Be2BrCl3 [Cm] | rev-vdW-DF2 | volume: 22.9 Å³/atom
(001) tetragonal PdF2 surface, film 3.5 angstroms in thickness | PBE (remark: doubtful) | work function: 5.61 eV
ScAlN2 [Cm], Ti substituting for Sc (site 3 of 3), 1 in 6 | r²SCAN | lattice constant a: 17.56 Å | lattice constant b: 3.319 Å | lattice constant c: 4.967 Å | mean distance from the doped site to its 4 nearest neighbours: 2.018 Å | change in volume per atom: -1.520 %
MoWO6 [P4mm] | PBEsol (remark: doubtful: the cell and its end members may not have kept one structure) | energy of mixing from WO3 and MoO3 in the P4/nmm structure: 3.835 meV/atom
BaSrO2 [R-3m] | PBE | volume: 19.5 Å³/atom
(110) PbCl2 surface [Fm-3m], film 12.2 angstroms in thickness | HSE06 | calculated band gap: 4.26 eV; vs lab value: bulk PbCl2 (orthorhombic, Pnma): band gap = 4.86 eV (5 K, from n=1 and n=2 excitons, assumed hydrogenic, exciton series)
wurtzite CuCl [P63mc], (11-20) surface, 5.6 Å film | PBEsol | ionization energy: 5.51 eV
MgZn3O4 [P3m1], In substituting for Zn (site 1 of 3), 16.7% In | revPBE+D3(BJ) | calculated gap between filled and empty levels: 0.000 eV